Simulation summary

| Formula | Space group | Method | r²SCAN bandgap excluding SOC [eV] |
|---|---|---|---|
| CsNaAl2Br8 | R-3 | r2SCAN meta-GGA | 5.13 |
| NH<sub>4</sub>CaCl<sub>3</sub> | No. 26 | r2SCAN meta-GGA | 5.70 |
| Li<sub>2</sub>CeN<sub>2</sub> | No. 164 | r2SCAN meta-GGA | 1.44 |
| AgBS<sub>2</sub> | No. 161 | r2SCAN meta-GGA | 2.32 |
| Cs<sub>3</sub>La<sub>3</sub>HfS<sub>8</sub> | No. 166 | r2SCAN meta-GGA | 2.46 |
| ZnSnP2O7 | P-1 | r2SCAN meta-GGA | 3.76 |
| RaTlBi | No. 156 | r2SCAN meta-GGA | 0.79 |
| Ca<sub>3</sub>SeO<sub>6</sub> | No. 14 | r2SCAN meta-GGA | 3.49 |
| NaSn<sub>2</sub>(PO<sub>4</sub>)<sub>3</sub> | No. 167 | r2SCAN meta-GGA | 4.18 |
| LiInCl<sub>2</sub> | No. 46 | r2SCAN meta-GGA | 2.35 |
| SnB<sub>5</sub>O<sub>7</sub>F<sub>3</sub> | No. 36 | r2SCAN meta-GGA | 5.40 |
| Sr2Pt3O8 | C2/m | r2SCAN meta-GGA | 1.45 |
| LiBiIn<sub>2</sub>O<sub>6</sub> | No. 146 | r2SCAN meta-GGA | 1.51 |
| KNaThBr<sub>6</sub> | No. 163 | r2SCAN meta-GGA | 4.54 |
| Ag<sub>7</sub>NbS<sub>6</sub> | No. 7 | r2SCAN meta-GGA | 1.18 |
| CsBiO<sub>2</sub> | No. 15 | r2SCAN meta-GGA | 2.74 |